DFT results

We ran HSE on Co4NbV3 in I4/mmm and found that its computed band gap is 0.0 eV.
We ran HSE on Rh2Y2Mg in Immm, #71 (at 1.5 GPa) and found that its computed band gap is 0.0 eV.
When ordered Mg3In0.5Al0.5 in P4/mmm, #123 is calculated with HSE, the computed band gap is 0.0 eV.
When 8H-SiC in P63mc (at 4 GPa) is calculated with GGA-PBEsol, the computed band gap is 1.7 eV. In experiments on SiC (8H, P63mc) at ambient pressure, the band gap is 2.86 eV (indirect, exciton gap).